Simulation summary

## hydroxylated monoclinic HfO$_{2}$($\bar{1}$11) surface (2.3 terminal OH/nm², 2.3 bridging OH/nm²), surface O atom (bonded to 3 Hf; 1.3 Å below the surface's top heavy atom; one of 3 alike)
r²SCAN+rVV10 results
length of the shortest oxygen–hafnium bond: 2.15 angstrom
longest O–Hf bond length: 2.19 angstrom